Computed values

| compound | space group | case | theory | remark | result | experiment |
|---|---|---|---|---|---|---|
| orthorhombic Mn-Co-Pt-Ni compound MnCoPtNi | No. 47 | +0.75% biaxial strain in the (001) plane | HSE06 | without LO-TO splitting | ω$_{max}$(Γ) 250 cm-1 | - |
| NiWO4 | P2/c | +2% biaxial strain in the (001) plane, other dimensions held | PBEsol | not the ground state | calculated VBM–CBM gap 0.49 eV | unstrained NiWO4 (wolframite, P2/c): band gap = 2.97 eV |
| cubic Ta-Nb-Co compound TaNbCo$_6$ | No. 225 | - | r²SCAN | - | density of states N(E) averaged over approximately E$_F$ ± 0.2 eV 0.710 states/eV per atom | - |
| CoCuAl2 | Cmme | - | PET-OMat-S (machine-learned potential) | without LO-TO splitting | ω$_{max}$(Γ) 501 cm-1 | - |